Computed values

Calculations on trigonal ordered Si$_{0.5}$Ge$_{0.5}$ (space group P-3m1) with Tersoff (force field) yield an energy difference ΔE with respect to the zincblende phase of 2.52 meV per atom. Calculations on wurtzite gallium antimonide (space group P6$_{3}$mc) with DFT-LDA yield an energy difference ΔE with respect to the zincblende phase of 13.06 meV per atom.